First-principles data

* clean TiN (100) facet, reaction [C6H5S]* + Mo(CO)6 → [C6H5S]Mo(CO)5* + CO at a full inhibitor layer of benzenethiol (bound by PhSH → C6H5S* + ½ H2; 2.8 per nm²), less one molecule per cell,, surface cell area 1.78 nm²: r2SCAN+rVV10 Bader charge of the reacting S atom at the transition state -0.38 e, Bader charge of the reacting Mo atom at the transition state 1.46 e, Bader charge of the reacting C atom at the transition state 1.03 e